* VReSe2S2, 2D sheet: PET-OMat-S (machine-learned potential) mixing enthalpy ΔH_mix with respect to VReS4 and VReSe4 in the same 2D structure -2.624 meV/atom